Computed values

Q: What does HSE06 on r2SCAN geometries give for a Zn atom (neighbours O at 1.95, 1.98 and 2.02 Å; H at 1.62 Å; nearest metal Zn at 2.78 Å; 1.62 Å from the defect) at an O vacancy holding one H (charge -1; as H on metal; the missing O was bonded to 1 In and 2 Zn; nearest metals Zn at 1.7 Å, Zn at 1.9 Å, In at 2.1 Å, Zn at 3.3 Å and Zn at 3.5 Å) in amorphous In-Zn-O with In:Zn = 1:1 (remark: such values missed their lab check; a learned potential made the glass; it may ionize in a larger cell; metals trap two of the electrons, and in HSE06 such forms are almost never as stable as charge +1; the sign means little, as η is near 1)?
A: The ⁶⁷Zn quadrupole coupling C_Q (eQV_zz/h) is -15.9 MHz and the electric field gradient asymmetry parameter is 0.94.

Q: What does rev-vdW-DF2 give for a bilayer of α-In2Se3-type In2Te3 (fourfold side up) on α-In2Se3-type In2Te3 (fourfold side down) in AbBcA CaBbC stacking (registry given bottom first, anions in caps) (remark: not checked against measurements; a layer's own planes slip at some shifts, so it may keep its form only by symmetry; sensitive to the choice of valence shells)?
A: The interlayer spacing d (between the facing atomic planes) is 3.140 Å.

Q: What does HSE06 on r2SCAN geometries give for an O atom (bonded to 3 In and 1 Zn; 3.66 Å from the defect) at an O vacancy (charge 0; the missing O was bonded to 4 In; nearest metals In at 1.8 Å, In at 2.1 Å, In at 2.2 Å, In at 2.8 Å and In at 3.5 Å) in amorphous multicomponent oxide with In, Ga and Zn cations in a mole ratio of 4:1:1 (remark: such values missed their lab check; a learned potential made the glass; includes a lasting rearrangement of the glass)?
A: The C_Q(¹⁷O) is -3.83 MHz.

Q: What does HSE06 ΔSCF on r2SCAN+rVV10 geometries give for a surface O atom (bonded to H and 3 Zn; donating an H bond to O; 1.7 Å below the adsorbate-free surface's top heavy atom) beside the adsorbed product of the step O-H* + TiCl4 → O-TiCl3* + HCl on wurtzite ZnO(101̄0) hydroxylated to 3.0 terminal and 3.0 bridging OH plus 3.0 adsorbed H₂O per nm² (adsorbed at a surface density of 0.75 × 10¹⁴ per cm²) (remark: its lab check passed, but had no case like this; the product may have lower forms)?
A: The O 1s BE (vs. E_vac of the adsorbate-free surface, one-point calibration to experiment) is 536.90 eV and the O 1s relative binding energy (substrate line set to zero) is 1.95 eV.

Task: estimate the HSE06 result for the V_O–Y_Al center in α-Al₂O₃ (R3̄c) (total spin moment of 1 μB in the +1 charge state and 0 μB in the 0 charge state).
Answer: E(0/1+) - E_VBM 4.30 eV and E_CBM - E(0/1+) 3.81 eV

Q: What does r2SCAN+rVV10 on r2SCAN geometries give for the recoil ejection of SiF2(OH) from the surface of reconstructed amorphous SiO₂ with free OH, plus 5.5 HF per nm² (outward momentum normal to the surface imparted to the entire SiF₂(OH) moiety, attached via 1 Si–O bond with its Si lying 1.40 Å beneath the topmost atom, 1.45 nm² simulation cell, 0 K) (remark: not checked against measurements; a learned potential made the glass)?
A: The neutral SiF₂(OH) removal energy at frozen geometry is 7.73 eV.

Q: What does r2SCAN give for the recoil ejection of Cl from the surface of pristine Mo(110) after an uptake of 1.2 Cl atoms nm⁻² (0.84 nm² slab at 0 K, outermost Cl launched along the outward normal, 3 bonds to substrate Mo) (remark: this method missed its lab check on differences between elements' cohesive energies)?
A: The energy to remove a neutral Cl atom to infinity without relaxation is 4.42 eV.

Q: What does RPBE//r2SCAN+rVV10 give for the reaction O-H* + Ta(NMe2)5 → O-Ta(NMe2)4* + HNMe2 (first ligand exchange) on hydroxylated bixbyite In2O3(111), with 3.4 bridging OH per nm² (1.78 nm² cell) (remark: not checked against measurements)?
A: The E_ads of the unreacted molecule (negative = bound) is 0.89 eV, the reaction energy after desorption of the gaseous product, relative to the separated reactants is -0.02 eV and the energy of the separated products relative to the separated reactants, at the best site found is -0.14 eV.